First-principles data

| crystal | space group | case | functional | remark | enthalpy of formation [eV/atom] |
|---|---|---|---|---|---|
| Li3AgH4Se2S2 | P1 | 1 + 1 superlattice | optB88-vdW | doubtful: it includes the strain energy of another functional's geometry | -0.66 |
| MnP-type ZrTe | - | - | AM05 | doubtful: it includes the strain energy of another functional's geometry | -0.92 |